First-principles data

compound & system & functional & median free path of the heat carriers [nm] & median group velocity v$_g$ of the heat carriers [km s⁻¹] & median relaxation time τ of the heat carriers [ps] \\
\hline
L12-ordered CoPt$_3$ & at 600 K & DFT-r2SCAN & 7.4 & 2.0 & 3.2 \\